Calculated properties

| Compound | Space group | Case | Method | Result |
|---|---|---|---|---|
| Sr2MgTeO6 | C2/m, No. 12 | - | HSE06 | calculated min. direct gap 4.73 eV; calculated band gap including spin-orbit coupling 4.73 eV; ρ 5.66 g/cm3; energy relative to the most stable decomposition products -51 meV per atom |
| PbSn4Te5 | R-3m, No. 166 | - | HSE06 | calculated min. direct gap 0.36 eV; calculated band gap including spin-orbit coupling 0.00 eV |
| BaGe7P12 | R-3, No. 148 | - | r2SCAN+rVV10 | shear modulus 22 GPa; Young's modulus E 54 GPa |
| HfMoSb4 | Cm | (010) surface | RPBE | RPBE-calculated hydrogen adsorption energy ΔE_H* -1.04 eV |
| In2Te2S | Imm2, No. 44 | - | HSEsol | calculated bandgap 1.82 eV |
| α-Bi2Mo3O12 | - | - | r²SCAN | ΔEf -1.91 eV atom⁻¹ |
| In3Te4 (0001) surface | R-3m, No. 166 | - | rev-vdW-DF2 | work function Φ 5.19 eV |
| YMoO3 | Pnma, No. 62 | - | r2SCAN+U | ρ 6.25 g/cm3; energy relative to the most stable decomposition products -11 meV per atom |
| gahnite (ZnAl2O4) | - | - | evGW0 | calculated bandgap 7.59 eV |
| Na2MnSe2 | Ibam | elements: metals | r²SCAN | lowest energy change on exchanging the positions of two dissimilar atoms 1.62 eV |
| TiW7 | P4/mmm, No. 123 | - | r²SCAN | bulk modulus B 291 GPa |
| YGa | Cmcm | - | PBEsol | ρ 5.69 g/cm3; energy relative to the most stable decomposition products -29 meV per atom; density of states at the Fermi level 0.94 per eV per atom |